Compound	Symmetry	System	Functional	Remark	Result
ordered WS1.2Se0.8	Cm, monoclinic	neutral Se antisite on the S site (site 4 of 6), relative to the pure elements, supercell of 30 atoms	DFT (LDA)	doubtful: it includes the strain energy of another functional's geometry	ΔEf 0.86 eV
Sn2S3Se	Pmc21	sheet, 2 layers	DFT (LDA)	doubtful	electron affinity 5.90 eV
NiIrGe2	Pmn21, orthorhombic	-	DFT-PBE	-	heat of formation -0.33 eV per atom
MoWGeSi3(010) slab	Amm2, orthorhombic	9.1 Å slab	DFT-PBEsol	-	average distance from each atom to its closest neighbor 2.534 Å; film thickness measured between the outermost atomic centers 7.256 Å; minimum interatomic distance 2.495 Å
Zn4Zr2SiGeN8	P1	-	DFT (LDA)	doubtful: it includes the strain energy of another functional's geometry	heat of formation -0.99 eV per atom
rutile HfO2(001) slab	-	11.2 Å slab	DFT (LDA)	doubtful: it includes the strain energy of another functional's geometry	surface energy γ 2.28 J/m2
niningerite (MgS)	-	(001) face, 10.4 Å slab	DFT-r2SCAN	-	average distance from each atom to its closest neighbor 2.551 Å; film thickness measured between the outermost atomic centers 7.944 Å; minimum interatomic distance 2.500 Å
FeCdMg6O8	P4/mmm, tetragonal	neutral missing O atom (next to 6 Mg), relative to the pure elements, supercell of 32 atoms	DFT-PBE	-	ΔEf 6.45 eV
Ir2TaZrSi2(100) slab	Pmn21, orthorhombic	7.7 Å slab	DFT (LDA)	doubtful: it includes the strain energy of another functional's geometry	surface energy γ 3.23 J/m2
B1 SrS(001) slab	-	17.7 Å slab	DFT-r2SCAN	-	electron affinity 1.97 eV
In2AlGaP4	Cm	-	PBE0	doubtful: it includes the strain energy of another functional's geometry	mixing enthalpy with respect to Cm InGaP2 and Cm InAlP2 0.741 meV atom⁻¹
Ge2SiN4	I-42d, tetragonal	neutral Si antisite on the Ge site, relative to the pure elements, supercell of 28 atoms	PBE+D3(BJ)	doubtful: it includes the strain energy of another functional's geometry	ΔEf -2.39 eV
Ga3ScZn2O8	R-3m, rhombohedral	-	MACE-MPA-0+D3(BJ) (machine-learned potential)	-	K0 173 GPa
YSc3Al2N6	P3m1	C substituting for N (site 5 of 6), 16.7% C	WC	-	calculated energy gap between occupied and unoccupied states 0.000 eV
BiBa2SbO4Cl2	Amm2, orthorhombic	neutral Bi antisite on the Ba site (site 2 of 2), cell size N_atoms = 30	DFT-HSE06	-	calculated largest energy gap near the Fermi level 2.634 eV; calculated energy gap between occupied and unoccupied states 0.942 eV; M_tot per cell 1 μ_B; maximum atom-resolved spin moment 0.435 μ_B
FeScGe	P31m, trigonal	Cr incorporated on the Fe sublattice, on 1 of 9 sublattice sites	DFT-PBE	-	electronic DOS in a window of about ±0.4 eV centered on the Fermi energy 0.859 states/eV per atom; degree of spin polarisation around EF -37.80 %; M_tot per cell 17.25 μ_B; maximum atom-resolved spin moment 2.355 μ_B